* Rh2Si in Pnma, vacant rhodium site: RPBE + transition-state theory with r2SCAN vibrations (remark: the same calculation in r2SCAN missed its lab check on diffusion in compounds) log10 of the defect's own diffusion coefficient in cm²/s at 300 °C (along a) -13.6
* hafnium zirconate in Pc, gallium–hydrogen defect pair (Ga_Hf–H_i), polar orthorhombic phase, Hf and Zr in alternate (001) planes, charge -2, C1 symmetry, local vibrational mode: the highest of 3: r2SCAN (remark: the structure may be metastable in r2SCAN) harmonic wavenumber 1532 cm-1, harmonic wavenumber (D in place of the defect's H) 1095 cm-1
* H-passivated Si(100)-2×1 with each dimer atom bonded to one H, reaction Si2H6 → SiH2(SiH3)* + H* (opening one of the surface's Si-Si bonds), 1.18 nm² cell, gas at 10 Pa: transition-state theory on rev-vdW-DF2//r2SCAN+rVV10 (remark: this method missed its lab check on sticking probabilities; with estimated vibrations) log10 of the rate constant of the reaction from the adsorbed state in s⁻¹ (250 °C) -7.6
* originally bare (10-10) face of wurtzite-type ZnO after uptake of 8.9 HCl molecules per square nanometer, removal of one surface atom as ZnCl2(g), 1.34 nm² cell: rev-vdW-DF2//r2SCAN+rVV10 (remark: not checked against measurements; a rebuilt layer, which a real surface needn't reach; an upper bound) removal energy (at the easiest site found, with any ligands taken from the surface) 1.66 eV
* gas-phase dissociation Ti(NH2)2(NMe2) → Ti(NH2)2 + NMe2: CCSD(T)//ωB97X-D3(BJ) (remark: not checked against measurements) bond dissociation energy at 0 K 3.86 eV
* clean W(110) surface, reaction [C8H20NSi]* + HfCl4 → Cl* + [C8H20NSi]HfCl3* at a full inhibitor layer of butyl(dimethylamino)dimethylsilane (bound by SiMe2(nBu)(NMe2) → SiC8H20N* + ½ H2; 2.0 per nm²), less one molecule per cell,, 1.48 nm² cell, gas at 10 Pa: transition-state theory on rev-vdW-DF2//r2SCAN+rVV10 (remark: not checked against measurements; from a constrained structure, not a true saddle; the product can fall back, so it assumes a further step that takes 1 s; with estimated vibrations) log10 of the net rate per site in s⁻¹, ignoring competing reactions (150 °C) -17.8, log10 of the net rate per site in s⁻¹, ignoring competing reactions (250 °C) -17.1, log10 of the net rate per site in s⁻¹, ignoring competing reactions (350 °C) -16.5
* CH2C adsorbed on the Al-terminated Al3Ti(110) surface: rev-vdW-DF2 net Bader charge on the adsorbate -1.86 e, work function change on adsorption (one adsorbate per 1.4 nm²) -0.11 eV, highest harmonic wavenumber of the adsorbate 2977 cm-1
* monoclinic hafnium(IV) oxide, carbon–hydrogen defect pair (C_O–H_i), charge -1, on the O site with 4 Hf at 2.14 to 2.25 Å, atom: C with 1 H at 1.11 Å, 4 Hf at 2.16 to 2.25 Å and 4 O at 2.65 to 2.77 Å, part of the defect: r2SCAN Bader charge of C (ground state) -1.47 e